First-principles data

## Sn₂RhRuBa₂ in P4̄m2, on the lattice of Ba2RuRhGe2
DFT (PBEsol) results
electronic density of states near the Fermi level (within about 0.2 eV): 0.844 states/eV per atom

## B₄PAs₂Sb in R3m
r2SCANh results
computed VBM–CBM gap: 1.17 eV

## Zr2Ir3Cd2 in R-3m, +1.2% uniaxial strain along [1-100]
DFT (PBEsol) results
softest optical mode frequency at q = 0 (negative if unstable): 68.80 1/cm

## Mg2In2I3BrCl2 in Fmmm
hybrid DFT (HSE06) results
highest Gamma-point phonon wavenumber of the calculated cell: 331.7 1/cm